Calculated properties

CeS2 (space group P4/nmm) | DFT-PBEsol | lattice parameter a: 4.005 Å | c lattice constant: 7.532 Å; vs expt.: a = 4.09 Å (tetragonal (pseudocubic))